Simulation summary

Compound, Symmetry, Functional, Calculated band gap [eV]
SnHf2C MAX phase, -, r2SCAN, 0.00
Cs4Sb4TeSe4S3, P-1, HSE06, 2.19
Mg2SrBa5Si4O16, P3m1, DD-RSH-CAM with spin-orbit coupling, 8.37
BeMg3S4, I-42m, HSE06, 4.51